First-principles data

## hexagonal In2LaPd4Y in P-6m2
r²SCAN results
average Bader volume of La: 21.9 Å3
average Bader volume of Y: 15.5 Å3
average Bader volume of Pd: 22.3 Å3
average Bader volume of In: 21.1 Å3